DFT results

Task: estimate the WC result for Ta7Co6 μ phase.
Answer: electronic density of states near the Fermi level (within about 0.4 eV) 1.053 states/eV per atom